First-principles data

We ran OFR2 on Ca2PtAl3 (R-3m) (remark: doubtful: it includes the strain energy of another functional's geometry) and found that its formation energy is -0.65 eV atom⁻¹.